First-principles data

Formula, Symmetry, Theory, Result
Fe2InTa, #225, r2SCAN meta-GGA, "Pugh's ratio B/G 1.70; longitudinal sound velocity 4.91 km/s; transverse sound velocity 2.82 km/s; average speed of sound 3.13 km/s; Debye temperature (ΘD) 378 K; κph,min 0.96 W/m·K"
C6H8CuIN2, P21/c, r2SCAN+rVV10 shifted to the HSE06 gap, long-wavelength limit of the optical refractive index n∞ 1.90; high-frequency dielectric constant ε∞ 3.60; real refractive index (589 nm) 2.02; Δn (long-wavelength limit) 0.230; double refraction for 589 nm light 0.276; direct absorption onset at α = 1 μm⁻¹ 2.32 eV
BaCoF6Li, #14, HSE06 hybrid DFT, theoretical lowest direct bandgap 4.39 eV
C32H30S2, P-1, r2SCAN+rVV10 shifted to the HSE06 gap, long-wavelength limit of the optical refractive index n∞ 1.89; high-frequency dielectric constant ε∞ 3.58; real refractive index (589 nm) 2.04; Δn (long-wavelength limit) 0.411; double refraction for 589 nm light 0.648; direct absorption onset at α = 1 μm⁻¹ 2.84 eV